First-principles data

bare Re(0001) substrate, ordered monolayer of the thiol C12H26S (R-SH → RS* + ½ H2, R = dodecyl), coverage 3.81 molecules nm⁻², 1 per surface cell by optB88-vdW on rev-vdW-DF2 geometries (remark: not checked against measurements) => reaction energy per molecule (from the uncoated surface and the gas, negative if favourable) -3.38 eV
bare rutile SnO2(110), ordered monolayer of the carboxylic acid C3H6O2 (R-COOH → RCOO* + H*, R = ethyl, H* on a surface anion), 4.66 molecules per nm², 2 per cell by optB88-vdW on rev-vdW-DF2 geometries (remark: not checked against measurements; sensitive to the slab's thickness; not every molecule is bonded to the surface; protons moved, so the layer isn't quite the equation's product) => reaction energy per molecule (from the uncoated surface and the gas, negative if favourable) -2.08 eV
bare Cu(100) substrate, ordered monolayer of the thiol C11H22S (R-SH → RS* + ½ H2, R = undec-10-enyl), coverage 4.51 molecules nm⁻², 2 per surface cell by optB88-vdW on rev-vdW-DF2 geometries (remark: not checked against measurements; without the metal adatoms that real thiolates bind) => reaction energy per molecule (from the uncoated surface and the gas, negative if favourable) -2.55 eV
Si(111):H (1 H per topmost Si), ordered monolayer of the alkene C8H3F5 (Si-H* + R-CH=CH2 → Si-CH2CH2R*, R = pentafluorophenyl), coverage 2.61 molecules nm⁻², 1 per surface cell by rev-vdW-DF2 (remark: not checked against measurements) => reaction energy per molecule (from the uncoated surface and the gas, negative if favourable) -1.63 eV, reaction energy per area (from the uncoated surface and the gas, negative if favourable) -4.3 eV/nm²
bare Pt(111), ordered monolayer of the carboxylic acid C12H24O2 (R-COOH → RCOO* + ½ H2, R = undecyl), 3.75 molecules per nm², 1 per cell by r2SCAN+rVV10 on rev-vdW-DF2 geometries (remark: not checked against measurements) => reaction energy per molecule (from the uncoated surface and the gas, negative if favourable) -1.22 eV, work function of the uncoated surface 5.84 eV
bare Al(111), ordered monolayer of the sulfonic acid C6H6O3S (R-SO3H → RSO3* + ½ H2, R = phenyl), 4.84 molecules per nm², 2 per cell by optB88-vdW on rev-vdW-DF2 geometries (remark: not checked against measurements; a thicker slab binds a little more weakly) => reaction energy per molecule (from the uncoated surface and the gas, negative if favourable) -2.54 eV
bare tetragonal SrTiO3(001), SrO-ended, ordered monolayer of the phosphonic acid C8H19O3P (R-PO(OH)2 → RPO3H* + H*, R = octyl, H* on a surface anion), coverage 4.95 molecules nm⁻², 3 per surface cell by rev-vdW-DF2 (remark: not checked against measurements) => reaction energy per molecule (from the uncoated surface and the gas, negative if favourable) -3.26 eV, reaction energy per area (from the uncoated surface and the gas, negative if favourable) -16.1 eV/nm²
bare Rh(111) substrate, ordered monolayer of the phosphonic acid C12H24F3O3P (R-PO(OH)2 → RPO3H* + ½ H2, R = 12,12,12-trifluorododecyl), coverage 4.6 molecules nm⁻², 2 per surface cell by r2SCAN+rVV10 on rev-vdW-DF2 geometries (remark: not checked against measurements) => reaction energy per molecule (from the uncoated surface and the gas, negative if favourable) -2.71 eV, work function of the uncoated surface 5.25 eV
bare monoclinic ZrO2(001), ordered monolayer of the sulfonic acid C6H6O3S (R-SO3H → RSO3* + H*, R = phenyl, H* on a surface anion), 3.73 molecules per nm², 1 per cell by rev-vdW-DF2 (remark: not checked against measurements; the surface may rebuild to a lower form; includes a rearrangement of the surface) => reaction energy per molecule (from the uncoated surface and the gas, negative if favourable) -2.76 eV, reaction energy per area (from the uncoated surface and the gas, negative if favourable) -10.3 eV/nm²
bare (1-102)-oriented α-Al<sub>2</sub>O<sub>3</sub> substrate, ordered monolayer of the thiol C12H26S (R-SH → RS* + H*, R = dodecyl, H* on a surface anion), coverage 2.74 molecules nm⁻², 2 per surface cell by r2SCAN+rVV10 on rev-vdW-DF2 geometries (remark: not checked against measurements) => reaction energy per molecule (from the uncoated surface and the gas, negative if favourable) -2.31 eV
bare W(110) substrate, ordered monolayer of the thiol C6HF5S (R-SH → RS* + ½ H2, R = pentafluorophenyl), coverage 2.83 molecules nm⁻², 1 per surface cell by BEEF-vdW on rev-vdW-DF2 geometries (remark: not checked against measurements; a packing with broken molecules is lower, so the layer may not last) => reaction energy per molecule (from the uncoated surface and the gas, negative if favourable) -2.27 eV
bare rutile GeO2(110), ordered monolayer of the alcohol C4H10O (R-OH → RO* + H*, R = butyl, H* on a surface anion), 4.2 molecules per nm², 3 per cell by optB88-vdW on rev-vdW-DF2 geometries (remark: not checked against measurements; sensitive to the slab's thickness; protons moved, so the layer isn't quite the equation's product) => reaction energy per molecule (from the uncoated surface and the gas, negative if favourable) -1.78 eV